DFT results

Compound & Symmetry & Theory & Remark & Photon energy at which the absorption coefficient reaches 1 μm⁻¹ [eV] \\
\hline
NbBr$_4$ (niobium tetrabromide) & C2/m & an independent-particle absorption spectrum (r²SCAN+D4, shifted to HSE06's gap) & by direct transitions alone, 0.54 eV above the indirect gap & 2.33 \\
Rb2CuTaS4 & Fddd & r²SCAN with independent particles and HSE06's gap, where absorption reaches 1 per μm & by direct transitions alone, 0.35 eV above the indirect gap & 3.32 \\